Formula & Symmetry & System & Functional & Remark & Result \\
\hline
GeSi3C3Sn & P3m1 & +1% uniaxial strain along [1-100] & MACE-MPA-0 (machine-learned potential) & doubtful: it relaxed to a cell whose proportions differ from the given one's by over 8% & energy relative to the unstrained cell 0.553 meV/atom; uniaxial stress, positive in tension 1.246 GPa \\
CdHgZn$_{3}$S$_{5}$ & R3m, rhombohedral & biaxial ε$_{∥}$ = -0.75%, (11-20) plane & Stillinger-Weber (force field) & - & energy relative to the unstrained cell 1.079 meV/atom; mean in-plane stress, positive in tension -1.074 GPa \\
FeIr$_{2}$Ni$_{4}$Ge & P4/mmm, tetragonal & -1.5% biaxial (100) strain at constant perpendicular cell length & MACE-MPA-0 (machine-learned potential) & - & energy relative to the unstrained cell 9.476 meV/atom; mean in-plane stress, positive in tension -8.637 GPa \\
InGaPAs & P3m1, trigonal & biaxial ε$_{∥}$ = +1%, (11-20) plane & DFT-PBEsol & - & energy relative to the unstrained cell 1.974 meV/atom; mean in-plane stress, positive in tension 1.368 GPa \\
NbP & I4$_{1}$md, tetragonal & +1.5% biaxial (100) strain at constant perpendicular cell length & DFT-PBEsol & - & energy relative to the unstrained cell 8.913 meV/atom; mean in-plane stress, positive in tension 6.322 GPa \\
cubic AlP & - & shear strain of +2.25% between the [110] and [001] directions & DFT-PBE & - & energy relative to the unstrained cell 2.002 meV/atom; shear stress 1.351 GPa \\
MgZn$_{4}$O$_{5}$ & C2/m, monoclinic & +0.75% axial strain in the [001] direction & DFT-PBEsol & - & energy relative to the unstrained cell 0.408 meV/atom; uniaxial stress, positive in tension 1.819 GPa \\
TaSF$_{2}$ & P4/mmm, tetragonal & +2% biaxial (001) strain at constant perpendicular cell length & DFT-PBEsol & doubtful & energy relative to the unstrained cell 12.51 meV/atom \\
HfZr$_{5}$Ti$_{4}$Si$_{6}$ & Amm2, orthorhombic & biaxial ε$_{∥}$ = +2%, (001) plane & PET-OMAD-S (machine-learned potential) & - & energy relative to the unstrained cell 9.718 meV/atom; mean in-plane stress, positive in tension 4.447 GPa \\
M'-YTaO$_{4}$ & - & shear strain of +2.25% between the [010] and [100] directions & SevenNet-0 (machine-learned potential) & - & energy relative to the unstrained cell 1.163 meV/atom; shear stress 1.291 GPa \\
Sn2SiGeO8 & Pmmm & -0.5% biaxial strain in the (001) plane & PET-OMat-S+D3(BJ) (machine-learned potential) & - & energy relative to the unstrained cell 0.955 meV/atom; mean in-plane stress, positive in tension -2.909 GPa \\
Ag$_{5}$PS$_{4}$Cl$_{2}$ & Amm2, orthorhombic & +2% axial strain in the [001] direction & DFT-PBEsol & - & energy relative to the unstrained cell 0.628 meV/atom; uniaxial stress, positive in tension 0.487 GPa \\
rhombohedral Al$_3$GaInN$_5$ & R3m, rhombohedral & +2% biaxial strain in the (0001) plane, other dimensions held & MACE-MPA-0 (machine-learned potential) & - & energy relative to the unstrained cell 12.40 meV/atom; mean in-plane stress, positive in tension 8.144 GPa \\
MnPt$_{3}$O$_{8}$ & C2/m, monoclinic & biaxial ε$_{∥}$ = -0.75%, (001) plane & MACE-MPA-0 (machine-learned potential) & - & energy relative to the unstrained cell 0.839 meV/atom; mean in-plane stress, positive in tension -1.625 GPa \\
beta-Ga$_{2}$O$_{3}$ & - & +3% biaxial (001) strain at constant perpendicular cell length & MACE-MPA-0 (machine-learned potential) & - & energy relative to the unstrained cell 20.83 meV/atom; mean in-plane stress, positive in tension 9.595 GPa \\
LiLaPbP$_{2}$ & Pmmm, orthorhombic & biaxial ε$_{∥}$ = -0.75%, (001) plane & vdW-DF-cx & doubtful & energy relative to the unstrained cell 1.155 meV/atom \\
Ag$_{4}$CuAl$_{5}$ & P-6m2, hexagonal & shear strain of +1.12% between the [11-20] and [0001] directions & PET-MAD-S 1.6 (machine-learned potential) & - & energy relative to the unstrained cell 0.190 meV/atom; shear stress 0.341 GPa \\
HfNbCr$_{2}$Mo$_{4}$ & P4/mmm, tetragonal & -1% axial strain in the [001] direction & PET-OMat-S (machine-learned potential) & - & energy relative to the unstrained cell 1.123 meV/atom; uniaxial stress, positive in tension -2.379 GPa \\
In3AlP4 & Cm & -2.4% uniaxial strain along [001], other dimensions held & DFT (r2SCAN) & - & energy relative to the unstrained cell 5.946 meV/atom; uniaxial stress, positive in tension -3.280 GPa \\
rutile SnO$_{2}$ & - & +2.4% biaxial (110) strain at constant perpendicular cell length & DFT-PBE & doubtful: it includes the strain energy of another functional's geometry & energy relative to the unstrained cell 0.347 meV/atom \\
TlGaTe2 & I4/mcm & -3% uniaxial strain along [001] & DFT-PBE & - & energy relative to the unstrained cell 4.831 meV/atom; uniaxial stress, positive in tension -1.592 GPa \\
Sn4Se3S & Pm-3m & +3.6% biaxial strain in the (111) plane, other dimensions held & SevenNet-0 (machine-learned potential) & - & energy relative to the unstrained cell 20.99 meV/atom; mean in-plane stress, positive in tension 3.142 GPa \\
FeVO3 & R3c & -1.5% biaxial strain in the (0001) plane & SevenNet-l3i5 (machine-learned potential) & - & energy relative to the unstrained cell 3.095 meV/atom; mean in-plane stress, positive in tension -3.098 GPa \\
2H-CuGaO2 & P63/mmc & +2% biaxial strain in the (0001) plane & DFT (r2SCAN) & - & energy relative to the unstrained cell 8.001 meV/atom; mean in-plane stress, positive in tension 5.677 GPa \\